Formula & Space group & Method & Remark & Formation energy [eV per atom] \\
\hline
Ba$_4$PtAg & C2/m & PET-OMat-S (machine-learned potential) & - & -0.39 \\
LaZr$_2$Pd$_2$ & I4/mmm & PET-OMat-S (machine-learned potential) & - & -0.48 \\
As2TeSeBr2 & Pm & PET-OMat-S+D3(BJ) (machine-learned potential) & - & -0.37 \\
K$_3$Na$_2$AuO$_2$Te & P$\bar{4}$m2 & GGA-PBEsol & - & -1.02 \\
VRu$_7$ & P$\bar{6}$m2 & SevenNet-l3i5 (machine-learned potential) & - & -0.08 \\
SrCa$_4$MgS$_6$ & C2/m & GGA-PBEsol & - & -2.05 \\
Li$_3$POSe$_3$ & Cm & SevenNet-0 (machine-learned potential) & - & -1.12 \\
gillespite-type SrCrSi$_4$O$_{10}$ & - & r²SCAN & - & -2.97 \\
Ti$_4$Ru$_5$Al & P4/mmm & SevenNet-l3i5 (machine-learned potential) & - & -0.79 \\
BaPbO$_2$ & P4/mmm & GGA-PBEsol & - & -1.81 \\
LaZnGe2 & P21/m & optB88-vdW & doubtful: it includes the strain energy of another functional's geometry & -0.51 \\
CuAg2Sn4 & C2/m & HSE & - & 0.06 \\